Na₂PRb (space group Fm-3m, cubic) by DFT-PBEsol → formation energy -0.23 eV/atom
AsLaO₆Ra₂ (space group Fm-3m, cubic) by SOGGA → static dielectric constant 21.4